We ran PET-OMAD-S (machine-learned potential) on ordered PtS0.5Te0.5 (P21/m) and found that its Hill-averaged shear modulus G_H is 27.59 GPa and its isotropic Young's modulus in the Voigt–Reuss–Hill (VRH) scheme is 73.61 GPa.
When ordered Sn0.25Si0.25Ge0.5 (Cm) is calculated with DFT-PBEsol, the Hill-averaged shear modulus G_H is 29.57 GPa, the isotropic Young's modulus in the Voigt–Reuss–Hill (VRH) scheme is 75.91 GPa, the enthalpy of mixing ΔH_mix from the Fmm2 end members SnSi3 and SnGe3 is 8.021 meV atom⁻¹, the Poisson's ratio (Hill) is 0.284, the Vickers hardness predicted by an empirical model is 4.465 GPa and the longitudinal sound speed in the polycrystalline material is 4.595 km/s.
We ran DFT-PBE on PbAs2O6 (P-31m) and found that its Hill-averaged shear modulus G_H is 54.49 GPa, its isotropic Young's modulus in the Voigt–Reuss–Hill (VRH) scheme is 140.7 GPa, its C11 is 251.9 GPa, its C12 is 101.0 GPa, its C13 is 57.21 GPa and its C33 is 138.4 GPa.
We ran DFT (LDA) on Rb2SnI6 (Fm-3m) (remark: doubtful) and found that its Hill-averaged shear modulus G_H is 5.86 GPa, its isotropic Young's modulus in the Voigt–Reuss–Hill (VRH) scheme is 16.27 GPa, its C11 is 26.12 GPa, its C12 is 23.17 GPa, its C44 is 13.28 GPa and its Poisson's ratio (Hill) is 0.388.